First-principles data

compound	symmetry	case	functional	DOS within ~0.2 eV of E_F [states/eV per atom]
orthorhombic Y6Rh5Ga	No. 71	(001) surface plane, 21.7-Å-thick slab	DFT (PBEsol)	0.607